Calculations on Si2C3 [Imma] (+2.4% equibiaxial strain in (010)) with HSE06+D3(BJ) (remark: doubtful: the k-mesh, or the interpolation on it, may be too coarse) yield a density of states N(E) averaged over approximately EF ± 0.2 eV of 0.201 states/eV per atom.
Calculations on MgZnSiAl2 [I4mm] (using the MgZnGaAl2 cell parameters) with hybrid DFT (HSE06) yield a density of states N(E) averaged over approximately EF ± 0.2 eV of 0.345 states/eV per atom.
With DFT (PBEsol), we obtain for CoPt2Cu5 [I4/mmm] (using the CoPt2Ni5 cell parameters) a density of states N(E) averaged over approximately EF ± 0.2 eV of 0.878 states/eV per atom and a largest local magnetic moment (spin contribution) of 1.366 μ_B.
Calculations on Mo5W4Al [P4/mmm] with rMS-RPBEl yield a density of states N(E) averaged over approximately EF ± 0.2 eV of 0.682 states/eV per atom.
Calculations on TaHf2Cr4Mo [Pmmm] with optB86b-vdW yield a density of states N(E) averaged over approximately EF ± 0.2 eV of 1.147 states/eV per atom.
With DFT (r2SCAN), we obtain for Y2Pt2In [Immm] (using the Y2Ni2In cell parameters) a density of states N(E) averaged over approximately EF ± 0.2 eV of 0.542 states/eV per atom.
Calculations on bismuth (Bi) [Im-3m] with DFT (PBEsol) yield a density of states N(E) averaged over approximately EF ± 0.2 eV of 0.643 states/eV per atom and an average vF of 13.78 10⁵ m/s.
Calculations on Hf5MoNi4 [P4/mmm] with DFT (PBEsol) yield a density of states N(E) averaged over approximately EF ± 0.2 eV of 0.925 states/eV per atom, a G_VRH of 49.86 GPa, a polycrystalline Young's modulus (Hill) of 135.8 GPa, an elastic stiffness c11 of 233.2 GPa, an elastic stiffness c12 of 136.1 GPa and an elastic stiffness c13 of 129.3 GPa.
Calculations on Ti4AlC2Se [P-6m2] with OFR2 yield a density of states N(E) averaged over approximately EF ± 0.2 eV of 0.264 states/eV per atom.
Calculations on Hf2Ge [I4/mcm] (-3% uniaxial strain along [110]) with WC (remark: doubtful) yield a density of states N(E) averaged over approximately EF ± 0.2 eV of 0.413 states/eV per atom.
With DFT (r2SCAN), we obtain for CoNiAl2 [Pmma] (+2% equibiaxial strain in (010)) a density of states N(E) averaged over approximately EF ± 0.2 eV of 0.496 states/eV per atom, an elastic strain energy of 7.394 meV/atom and an average in-plane stress (σxx + σyy)/2 (tensile > 0) of 5.666 GPa.
With v2-sregTM, we obtain for Ti2SiMoC4 [P3m1] a density of states N(E) averaged over approximately EF ± 0.2 eV of 0.284 states/eV per atom.